When Rb2PtSe2 in Immm, #71 is calculated with r²SCAN, the average volume per atom is 29.5 Å³ per atom.
We ran PBEsol+SOC on rock salt stannous telluride in Fm-3m, #225 (+1% (111) biaxial strain) and found that its ΔE vs. the undeformed cell is 1.288 meV per atom and its mean in-plane normal stress in the tension-positive convention is 0.660 GPa.